orthorhombic FeSmCaO<sub>4</sub> (Aem2), wavelength: 193 by HSE06 with independent particles → linear absorption coefficient at a wavelength of 193 nm from HSE06 hybrid-functional bands 47.74 per μm, independent-particle optical dielectric constant from the HSE06 band structure 4.08, constringence from HSE06 hybrid-functional bands 26.0
trigonal La<sub>3</sub>Tl<sub>2</sub>KSe<sub>6</sub> (P-3m1), temperature: 300 by DFT-HSE06 → highest principal lattice thermal conductivity at room temperature from the Peierls–Boltzmann equation with the HSE06 hybrid functional 1.34 W/mK, Tr(κ<sub>L</sub>)/3 of the isotope-pure crystal at room temperature from the phonon Boltzmann equation with HSE06 1.07 W/mK, HSE06 four-phonon scattering fraction for heat-carrying modes at room temperature 18 %, κ-weighted median phonon MFP (HSE06, BTE, 300 K) 5.3 nm, κ<sub>lat</sub> (a axis, 300 K, HSE06 BTE) 1.34 W/mK, lattice thermal conductivity κ<sub>b</sub> at room temperature from HSE06 BTE calculations 1.34 W/mK
hambergite (Be<sub>2</sub>BO<sub>4</sub>H) by DFT-r2SCAN → ρ<sub>calc</sub> 2.38 g/cc, E<sub>hull</sub> (compound itself excluded from the hull) -21 meV/atom, cohesive energy per atom 5.97 eV/atom; vs experiment: density = 2.35 g/cm³ (orthorhombic)
monoclinic Tl<sub>4</sub>Si<sub>2</sub>Te<sub>5</sub>Se (P2<sub>1</sub>) by r2SCAN+rVV10 → bulk modulus B 22 GPa
tetragonal Al<sub>2</sub>GaMoNb<sub>4</sub> (I4/mcm), spin-orbit: if heavy by r2SCAN with the coupling to phonons → electronic heat capacity coefficient calculated with r2SCAN, after any correction for spin-orbit interaction 29.41 mJ/(mol K²)
rhombohedral silver indium telluride (R3m), temperature: 300, bands: hse06, doping: 20 by Boltzmann transport with scattering in proportion to the density of states (r2SCAN's bands fitted to HSE06's, with spin-orbit coupling) → Seebeck coefficient at room temperature and an electron concentration of 10²⁰ cm⁻³ with a scattering rate proportional to the density of states -122 μV/K, S (p = 10²⁰ cm⁻³, T = 300 K, τ⁻¹ ∝ DOS) 33 μV/K
tetragonal WZr<sub>2</sub>N<sub>2</sub> (I4/mmm), spin-orbit: if heavy by the Boltzmann equation for a metal (on r2SCAN's electron-phonon coupling, with PBEsol's spin-orbit correction) → resistivity due to phonon scattering at room temperature, calculated with the r2SCAN functional and any correction for spin-orbit interaction 19.89 μΩ-cm, phonon-limited electrical resistivity at room temperature in the lowest-resistivity direction 13.51 μΩ-cm, maximum-to-minimum directional resistivity ratio 26.93, electronic mean free path ℓ at room temperature from r²SCAN, with any spin–orbit coupling correction included 7.7 nm, Drude momentum relaxation time of electrons at room temperature in r2SCAN, with any spin-orbit coupling correction included 9.8 fs, r2SCAN square-wire resistivity ρ (w = 8 nm, T = 300 K, any SOC correction included) 25.3 μΩ-cm
tetragonal GaInAg<sub>2</sub>Te<sub>4</sub> (I-4), temperature: 300 by DFT-r2SCAN → maximum directional lattice thermal conductivity at room temperature from the Boltzmann transport equation with r2SCAN 1.68 W/mK, mean κ<sub>lat</sub> at room temperature with no phonon–isotope scattering (r2SCAN phonon BTE) 1.68 W/mK, relative weight of four-phonon processes in the scattering of heat-conducting phonons at room temperature (r2SCAN Boltzmann transport) 26.0 %, phonon mean free path at 50% cumulative lattice thermal conductivity at room temperature (BTE, r2SCAN) 104.5 nm, κ<sub>lat</sub> along the a axis at room temperature from the phonon Boltzmann equation in r2SCAN 1.68 W/mK, lattice contribution to the thermal conductivity along b at room temperature (Boltzmann transport, r2SCAN meta-GGA) 1.68 W/mK
rhombohedral Mg<sub>5</sub>Sn<sub>3</sub>C<sub>2</sub>N<sub>10</sub> (R-3m) by DFT-PBEsol → computed band gap E<sub>g</sub> 2.4 eV
orthorhombic Cu<sub>2</sub>Cs<sub>2</sub>SiTe<sub>4</sub> (Ibam) by DFT-HSE06 → computed minimum direct band gap 1.94 eV, computed SOC-corrected band gap 1.70 eV, ρ<sub>calc</sub> 5.14 g/cc, E<sub>hull</sub> (compound itself excluded from the hull) 9 meV/atom
rhombohedral MoNaO<sub>2</sub> (R-3m) by r2SCAN+U → lowest Γ-point optical phonon frequency across both magnetic orders 170 cm^-1, spin-phonon shift Δω<sub>s</sub>-ph at q = 0 28 cm^-1
rhombohedral Ge<sub>5</sub>SeS<sub>4</sub> (R3m), (10-17)-oriented surface by DFT-r2SCAN → surface energy per unit area 0.2 J/m^2
Cu2HgTiS4 (P-42m), (212) surface by DFT-r2SCAN (remark: may be polar) → surface energy per unit area 0.5 J/m^2
C54 TiGe2 (Fddd) by DFT-PBEsol → bulk modulus B 126 GPa
tetragonal CoZnS<sub>2</sub> (P-4m2) by DFT-HSE06 → computed band gap E<sub>g</sub> 3.4 eV
orthorhombic ZrC<sub>2</sub>N<sub>4</sub> (Pbcn) by DD-r2SCANH with spin-orbit coupling → computed band gap E<sub>g</sub> 4.4 eV